{"compound": "Zr atom dissolved interstitially in amorphous MoN", "system": "relaxed from the largest voids, mean over sites", "method": "DFT-r2SCAN", "remark": "this method missed its lab check; a learned potential made the glass; a lower path may be missing; the glass settled further at some sites; some hops don't start from their lowest state; single hops understate the barrier to diffusion", "barrier of the easiest single hop [eV]": 1.82, "solution energy at the easiest hop's saddle (against bulk Zr) [eV]": -0.79}
{"compound": "mono-Cl-terminated Si(100)-(2×1) (one Cl bonded to each dimer atom)", "system": "etch step (*O)2(*SiCl)SiCl + Cl(g) → (*O)(*SiCl)SiCl2 + *O• (Cl• breaking the Si-O back bond, from the Si side; O inserted in two of its back bonds), 1.18 nm² cell", "method": "HSE06-D3(BJ)//r2SCAN+rVV10 with a ωB97M-V cluster correction", "remark": "r2SCAN+rVV10 missed its lab check on barriers; a lower path may exist; any barrier to the etchant's arrival is left out; its electronic state is in doubt; other bonds change too; semilocal DFT tends to lower or remove radicals' barriers; the saddle covers only a later part of the step; without the halogen atom's spin-orbit coupling", "transition-state energy (relative to the separated reactants) [eV]": -0.49}